According to MACE-MPA-0 (machine-learned potential), Sn5Se6 in C2/m has a lowest zone-center optical phonon frequency (negative if imaginary) of 52.37 cm^-1.